Simulation summary

r²SCAN predicts that trigonal K2VS2F (space group P-3m1) has a VBM offset between the two spin channels of 0.67 eV and an opposite-spin CBM relative to the overall CBM of 0.93 eV.
r2SCAN+U gives RbPb2NpCl8 (space group P2/m) a VBM offset between the two spin channels of 1.45 eV and an opposite-spin CBM relative to the overall CBM of 0.02 eV.
r²SCAN predicts that cubic Cs2LiFe(CN)6 (space group Fm-3m) has a VBM offset between the two spin channels of 0.60 eV and an opposite-spin CBM relative to the overall CBM of 3.36 eV.
r2SCAN+rVV10 gives monoclinic GdPuBr6 (space group C2) a VBM offset between the two spin channels of 1.58 eV and an opposite-spin CBM relative to the overall CBM of 1.44 eV.
r²SCAN gives Rb2RuTa3O12 (space group R-3m) a VBM offset between the two spin channels of 0.50 eV and an opposite-spin CBM relative to the overall CBM of 0.33 eV.
r2SCAN+U+rVV10 gives triclinic C12H18Dy2N2NiO20 (space group P-1) a VBM offset between the two spin channels of 0.55 eV and an opposite-spin CBM relative to the overall CBM of 0.00 eV.
r²SCAN gives rhombohedral BiCm3Sn4O14 (space group R-3m) a VBM offset between the two spin channels of 0.14 eV and an opposite-spin CBM relative to the overall CBM of 0.05 eV.
r2SCAN+rVV10 predicts that RaNpS3 (space group Pnma) has a VBM offset between the two spin channels of 0.77 eV and an opposite-spin CBM relative to the overall CBM of 0.97 eV.
r2SCAN+U predicts that monoclinic Y2VO5 (space group C2/c) has a VBM offset between the two spin channels of 2.53 eV and an opposite-spin CBM relative to the overall CBM of 0.69 eV.
r2SCAN+U predicts that orthorhombic Sr4NiTaO8 (space group Cmmm) has a VBM offset between the two spin channels of 0.70 eV and an opposite-spin CBM relative to the overall CBM of 1.92 eV.
r2SCAN+U gives rhombohedral VWF6 (space group R-3) a VBM offset between the two spin channels of 5.26 eV and an opposite-spin CBM relative to the overall CBM of 1.81 eV.
r2SCAN+U predicts that monoclinic Na2CaUCl8 (space group P2/m) has a VBM offset between the two spin channels of 0.51 eV and an opposite-spin CBM relative to the overall CBM of 0.93 eV.
r2SCAN+U gives trigonal RbMnNpO6 (space group P312) a VBM offset between the two spin channels of 0.32 eV and an opposite-spin CBM relative to the overall CBM of 0.09 eV.
r²SCAN gives monoclinic RbGdBeF6 (space group P2_1/m) a VBM offset between the two spin channels of 0.29 eV and an opposite-spin CBM relative to the overall CBM of 1.43 eV.
r²SCAN gives LaGdV2O8 (space group I-4m2) a VBM offset between the two spin channels of 0.02 eV and an opposite-spin CBM relative to the overall CBM of 0.07 eV.
r2SCAN+U predicts that monoclinic CsK2WF6 (space group P2_1/c) has a VBM offset between the two spin channels of 3.91 eV and an opposite-spin CBM relative to the overall CBM of 0.18 eV.